gaseous AgCl, name: silver monochloride by ωB97M-V//ωB97X-D3(BJ) → adiabatic electron affinity EA_ad 1.42 eV
gaseous Fe(allyl)2, name: bis(allyl)iron by CCSD(T)//ωB97X-D3(BJ) (remark: not checked against measurements; a ground state's spin is unsure) → adiabatic electron affinity EA_ad 0.31 eV, anion VDE 1.41 eV
gaseous Fe(CO)3(N2), name: tricarbonyl(dinitrogen)iron by ωB97M-V//ωB97X-D3(BJ) (remark: not checked against measurements; unsure, as CCSD(T) disagrees) → adiabatic electron affinity EA_ad 1.47 eV
gaseous Hf(OMe)3(NCMe), name: (acetonitrile)trimethoxohafnium by ωB97M-V//ωB97X-D3(BJ) (remark: not checked against measurements) → adiabatic electron affinity EA_ad 1.47 eV
gaseous SnMe3(NSi2H6), name: (disilylamido)trimethyltin by CCSD(T)//ωB97X-D3(BJ) (remark: not checked against measurements; the ion is at best metastable) → adiabatic electron affinity EA_ad -0.03 eV, anion VDE 1.79 eV